amorphous SiO2 with 4.1×10¹⁴ OH/cm², reaction O-H* + Ru(EtCp)2 → O-Ru(EtCp)* + EtCpH (Ru(EtCp)2 = bis(ethylcyclopentadienyl)ruthenium) at a full inhibitor layer of acetic acid (bound by AcOH + OH* → C2H3O2* + H2O; 3.4 per nm²), less one molecule per cell,, at a gas pressure of 10 Pa, in a 1.45 nm² simulation cell | transition-state theory on rev-vdW-DF2//r²SCAN+rVV10 (remark: not checked against measurements; one patch of a glass that a learned potential made; the slab has a lower form; with estimated vibrations) | log10 of the first-order rate constant for desorption of the gaseous product in s⁻¹ at 250 °C: 9.8